{"formula": "trigonal Ba3Co2FeO8", "sg": "P3m1", "xc": "r2SCAN+U", "remark": "the magnetic order is undecided", "largest atomic moment [μB]": 3.31, "magnetisation [T]": 0.11, "size of the spin polarisation at Fermi level [%]": 100, "lead of parallel spins over the best other order [meV per magnetic atom]": -81}
{"formula": "GdPt8", "sg": "I4/mmm", "xc": "DFT-PBE", "calculated band gap [eV]": 0.00}
{"formula": "NaLaCu2P2", "sg": "P-3m1", "xc": "DFT-r2SCAN", "volume [Å³/atom]": 19.1}
{"formula": "hexagonal GdMo2BeB5", "sg": "P63/mmc", "xc": "DFT-r2SCAN", "volume [Å³/atom]": 9.9}